Simulation summary

r²SCAN gives rhombohedral BiAlB₂O₆ (R3̄) a D_calc of 5.76 g/cc, a signed distance to the hull of all other phases (positive above) of 3 meV per atom and a cohesive energy of 6.01 eV per atom.
r²SCAN gives orthorhombic AgMoO₆As (Pna2₁) a D_calc of 5.04 g/cc, a signed distance to the hull of all other phases (positive above) of 0 meV per atom and a cohesive energy of 4.63 eV per atom.
PBEsol predicts that monoclinic Ti₂Nb₂Tc intermetallic (C2/m) has a D_calc of 7.78 g/cc and a total DOS at the Fermi energy of 1.16 per eV per atom.
r²SCAN gives tetragonal SrPt₄Si₄ (strontium platinum silicide) (I422) a D_calc of 9.84 g/cc, a cohesive energy of 5.52 eV per atom and a total DOS at the Fermi energy of 0.234 per eV per atom.
r2SCAN+rVV10 predicts that Pb2(CN2)S (C2/m) has a D_calc of 6.71 g/cc and a cohesive energy of 4.60 eV per atom.
r²SCAN predicts that trigonal Zr₂CCl₂ (P3̄m1) has a D_calc of 4.63 g/cc, a signed distance to the hull of all other phases (positive above) of -116 meV per atom, a cohesive energy of 6.06 eV per atom and a total DOS at the Fermi energy of 0.28 per eV per atom.
r²SCAN gives tetragonal SrAu₂Si₂ (strontium gold silicide) (I4/mmm) a D_calc of 8.99 g/cc, a signed distance to the hull of all other phases (positive above) of 7 meV per atom, a cohesive energy of 4.10 eV per atom and a total DOS at the Fermi energy of 0.30 per eV per atom.
vdW-DF3-opt2 gives LiW2N4H3 (R3m) a D_calc of 8.64 g/cc.
r²SCAN gives monoclinic Rb₃Lu₂As₃O₁₂ (C2) a D_calc of 5.56 g/cc and a cohesive energy of 4.97 eV per atom.
r2SCAN+rVV10 predicts that Cs3Zr4Se8 (R3m) has a D_calc of 5.27 g/cc, a signed distance to the hull of all other phases (positive above) of 37 meV per atom, a cohesive energy of 4.80 eV per atom and a total DOS at the Fermi energy of 0.43 per eV per atom.
optB86b-vdW gives orthorhombic Al₃PS₃ (Pmm2) a D_calc of 2.31 g/cc and a signed distance to the hull of all other phases (positive above) of 38 meV per atom.
r²SCAN gives BaB2O4 (R3c) a D_calc of 3.83 g/cc and a cohesive energy of 6.58 eV per atom. Experimentally, BaB2O4 (R3c) has a density of 3.849 g/cm³ (β).
PBEsol gives CaSn (P4/mmm) a D_calc of 4.93 g/cc and a total DOS at the Fermi energy of 0.35 per eV per atom.
r2SCAN+rVV10 predicts that RbSrSb (P4/nmm) has a D_calc of 3.63 g/cc, a signed distance to the hull of all other phases (positive above) of 29 meV per atom and a cohesive energy of 2.81 eV per atom.
r²SCAN predicts that hexagonal CaCu₂ intermetallic (P6/mmm) has a D_calc of 4.79 g/cc, a signed distance to the hull of all other phases (positive above) of 41 meV per atom, a cohesive energy of 3.36 eV per atom and a total DOS at the Fermi energy of 0.39 per eV per atom.
r²SCAN gives trigonal NaOs₃O₉ (sodium osmium oxide) (P3̄m1) a D_calc of 7.67 g/cc, a signed distance to the hull of all other phases (positive above) of 28 meV per atom, a cohesive energy of 5.11 eV per atom and a total DOS at the Fermi energy of 0.29 per eV per atom.
r2SCAN+rVV10 gives orthorhombic caesium metavanadate (CsVO₃) (Pbcm) a D_calc of 4.13 g/cc, a signed distance to the hull of all other phases (positive above) of -22 meV per atom and a cohesive energy of 5.44 eV per atom.
r2SCAN+rVV10 gives MgHfGe2Te6 (R3) a D_calc of 5.95 g/cc, a signed distance to the hull of all other phases (positive above) of 20 meV per atom and a cohesive energy of 3.68 eV per atom.
r²SCAN gives orthorhombic Rb₂AgBi intermetallic (Cmcm) a D_calc of 5.09 g/cc, a signed distance to the hull of all other phases (positive above) of -19 meV per atom and a cohesive energy of 2.07 eV per atom.
r²SCAN predicts that VMoH4 (P4/mmm) (no spin) has a D_calc of 6.31 g/cc, a cohesive energy of 3.35 eV per atom and a total DOS at the Fermi energy of 0.546 per eV per atom.
r²SCAN predicts that tetragonal MgCaSi₂P₄ (I4̄) has a D_calc of 2.39 g/cc, a signed distance to the hull of all other phases (positive above) of 65 meV per atom and a cohesive energy of 3.94 eV per atom.
r²SCAN predicts that rhombohedral Sc₂CuBe₃ intermetallic (R3̄m) has a D_calc of 3.76 g/cc, a signed distance to the hull of all other phases (positive above) of 60 meV per atom, a cohesive energy of 4.05 eV per atom and a total DOS at the Fermi energy of 0.34 per eV per atom.
r²SCAN gives K4LiAu (P4/nmm) (no spin) a D_calc of 1.83 g/cc, a cohesive energy of 1.54 eV per atom and a total DOS at the Fermi energy of 0.573 per eV per atom.
r²SCAN predicts that orthorhombic H₂B₂P₂O₇ (P2₁2₁2) has a D_calc of 2.36 g/cc, a signed distance to the hull of all other phases (positive above) of 56 meV per atom and a cohesive energy of 5.34 eV per atom.